When monoclinic In2GaF5 (space group C2/c) is calculated with r2SCAN+rVV10, the exfoliation energy (E_exf) is 16.3 meV Å⁻², the per-atom exfoliation energy is 37 meV/atom, the exfoliation energy for a more favorable stacking order is 20.3 meV Å⁻², the single-layer ionisation potential is 5.69 eV and the χ (monolayer) is 2.30 eV.
When the triclinic C8H16Mn3N6O16 (011) surface (space group P-1) (H-terminated, with H, OH, OH, OH, ONH, CO and C3H beneath) is calculated with r2SCAN+U+rVV10, the isotropic part of the surface stress tensor (positive for tension) is 0.0 N/m.
We ran r2SCAN+rVV10 with HSE06 band edges on a vacancy on the Hg sublattice in orthorhombic HgZn3Se4 (space group Pmn2_1) (growth conditions most conducive to defect formation) (remark: further charges may be stable) and found that its energy of formation for net charge +2 with the electron chemical potential at the VBM is 1.84 eV, its energy of formation for net charge +1 with the electron chemical potential at the VBM is 2.81 eV, its energy of formation for net charge 0 with the electron chemical potential at the VBM is 2.21 eV, its energy of formation for net charge -1 with the electron chemical potential at the VBM is 2.33 eV and its energy of formation for net charge -2 with the electron chemical potential at the VBM is 2.91 eV.
When the (110) surface of Cu2HgGeTeS3 (space group Cm) (ending in half a plane of Hg over S, from the bulk band edges) is calculated with r²SCAN, the electron affinity χ is 4.90 eV.
When a substitutional vanadium impurity at the W site in rhombohedral tristrontium tungstate (space group R-3) (3a (0, 0, 0)) is calculated with r2SCAN with HSE06 band edges (remark: further charges may be stable), the (+/-) CTL above the VBM is 1.40 eV, the (+/-) CTL below the CBM is 3.33 eV, the (-/2-) CTL above the VBM is 4.04 eV and the (-/2-) CTL below the CBM is 0.70 eV.
When a substitutional Zr impurity at the Sc site in delafossite copper scandium oxide (space group R-3m) is calculated with r2SCAN with HSE06 band edges (remark: further charges may be stable), the ZPL position for hole capture by a center of charge -1 is 2.65 eV, the E_rel (h⁺ capture at q = -1) is 0.59 eV, the mean phonon energy of the q → q + 1 hole-capture transition with q = -1 is 55 meV, the lower bound on the Huang–Rhys factor S for hole capture in charge state -1 is 10.7, the ΔE_b (classical, nonradiative hole capture, q = -1) is 1.78 eV and the peak emission energy E_em for hole capture at charge -1 (if radiative) is 2.06 eV.
We ran r2SCAN with HSE06 band edges on the Cl interstitial in ferroelectric lithium tantalate (space group R3c) and found that its 0–0 transition energy for electron capture starting from charge state 0 is 3.12 eV, its relaxation energy E_rel (electron capture, initial charge 0) is 1.64 eV, its mean phonon energy E_ph for capture of an electron by the 0 charge state is 53 meV, its lower bound on the HR factor for electron capture at charge 0 is 30.8, its classical barrier height E_b for radiationless electron capture at defect charge 0 is 0.34 eV and its luminescence band maximum for radiative capture of an electron by the defect with charge 0 is 1.48 eV.
We ran r²SCAN on the rhombohedral LiFe6Ge4 (01-12) surface (space group R-3m) (terminated by a half layer of Li, with Fe beneath) and found that its on-site magnetic moment μ of the outermost Fe atoms is 2.84 Bohr magnetons.
When Li on Zn's site in CaZn2Sb2 (space group P-3m1) is calculated with HSE, the (0/-) CTL above the VBM is 0.00 eV and the (0/-) CTL below the CBM is 0.50 eV.
When a substitutional Sc impurity at the Hf site neighboring a substitutional Sc impurity at the Hf site in monoclinic hafnium oxide (space group P2_1/c) is calculated with HSE (remark: the host may rearrange around Sc_Hf–Sc_Hf(+2)), the total magnetic moment in charge state +2 is 2 Bohr magnetons.
We ran r2SCAN+U on a (10-11)-oriented surface of rhombohedral barium manganate(V) (space group R-3m) (terminated by a half layer of Ba, with Ba and O beneath) and found that its perpendicular relaxation of the outermost barium atoms away from the slab's central plane is -0.50 Å.
We ran r²SCAN on the monoclinic Ba5Ag2 (110) surface (space group C2/c) (Ba-terminated, with Ag beneath) and found that its perpendicular relaxation of the outermost barium atoms away from the slab's central plane is -0.10 Å.
When a vacancy on the Se sublattice in orthorhombic HgZnSe2 (space group Pna2_1) (4a (0.1, 0.14, 0.61)) is calculated with DD-RSH-CAM (remark: further charges may be stable), the (2+/0) CTL above the VBM is 0.94 eV and the (2+/0) CTL below the CBM is 0.52 eV.
When the tetragonal MnCo3Ga4 (104) surface (space group P4/mmm) (MnCo3Ga4-terminated, with MnCo3Ga4 beneath) is calculated with r²SCAN, the isotropic part of the surface stress tensor (positive for tension) is 2.4 N/m.
When the orthorhombic Ga2GeO4 (100) surface (space group Ama2) (O-terminated, with Ga beneath, from the bulk band edges) is calculated with r²SCAN, the IP is 6.78 eV.
We ran r2SCAN with HSE06 band edges on a vacancy on the Ba sublattice in monoclinic BaRh2Si9 (space group C2/c) and found that its (0/-) CTL above the VBM is 0.00 eV, its (0/-) CTL below the CBM is 0.34 eV, its (-/2-) CTL above the VBM is 0.01 eV and its (-/2-) CTL below the CBM is 0.33 eV.
When interstitial H in KBePO4 (space group Pna21) is calculated with DD-RSH-CAM, the (+/-) CTL above the VBM is 6.32 eV and the (+/-) CTL below the CBM is 3.81 eV.
When the monoclinic V8GaC4 (001) surface (space group C2/m) (V-terminated, with C beneath) is calculated with r²SCAN, the work function Φ is 3.78 eV.
When the monoclinic Zr8O3N (001) surface (space group C2/m) (terminated by 2 O, with 2 Zr beneath) is calculated with r²SCAN, the work function Φ is 3.96 eV.
When the orthorhombic CuMgVO4 (112) surface (space group Cmcm) (terminated by 2 O, with O beneath) is calculated with r²SCAN, the calculated forbidden gap width at the crystal surface is 1.35 eV.
When a neutral vacancy on the Al sublattice in tetragonal MgAl2SiN4 (space group I-42m) (Al-rich conditions) is calculated with r²SCAN, the defect formation energy without geometry optimisation is 10.23 eV and the change in net magnetisation is 3 Bohr magnetons.
We ran r2SCAN+rVV10 on tetragonal Ag2BeSnSe4 (space group I-4) and found that its formation enthalpy is -0.43 eV/atom.
We ran r2SCAN with HSE06 band edges on a substitutional N impurity at the O site in monoclinic Ta2O3(TeO3)2 (space group P2_1/c) (atomic position 4e: 0.28, 0.07, 0.91) and found that its no. of unpaired electrons for defect charge +3 is 0.00, its no. of unpaired electrons for defect charge +2 is 1, its no. of unpaired electrons for defect charge +1 is 0.00 and its no. of unpaired electrons for defect charge -1 is 0.00.
When the monoclinic Ag2CdGeTe3Se (010) surface (space group Cm) (AgTe-terminated, with AgTe beneath, from the bulk band edges) is calculated with r2SCAN+rVV10, the IP is 5.43 eV.